At the DD-PBE0 on HSE06 geometries level, a Sc interstitial defect (Scᵢ) in diamond cubic elemental silicon (charge 0, spin 3/2, about Td symmetry, nucleus: Si with 4 Si at 2.32 to 2.45 Å and 1 Sc at 2.51 Å, 2.51 Å from the atom with the most spin, mean of 4 alike) (remark: the ground state is unsure; sensitive to the k-mesh; the isotropic part lacks core polarization) shows an isotropic ²⁹Si hyperfine coupling a of -19.5 MHz and an axial ²⁹Si hyperfine coupling b (A∥ = a + 2b) of -0.95 MHz.
According to hybrid DFT (HSE06), a N interstitial defect (Nᵢ) in 4H-carborundum (4H polytype, charge 0, spin 1/2, about Cs symmetry, nucleus: Si with 4 C at 1.85 to 1.89 Å, 4.4 Å from the atom with the most spin, mean of 2 alike) (remark: the isotropic part lacks core polarization) has an isotropic ²⁹Si hyperfine coupling a of -12.9 MHz and an axial ²⁹Si hyperfine coupling b (A∥ = a + 2b) of -1.38 MHz.
According to DD-PBE0 on HSE06 geometries, vanadium at the Si position in alpha-quartz silicon(IV) oxide in P3₂21 (charge -1, spin 1, about C2 symmetry, nucleus: Si with 4 O at 1.61 to 1.62 Å, 4.39 Å from the atom with the most spin, mean of 2 alike) (remark: the isotropic part lacks core polarization) has an isotropic ²⁹Si hyperfine coupling a of -0.12 MHz and an axial ²⁹Si hyperfine coupling b (A∥ = a + 2b) of -0.18 MHz.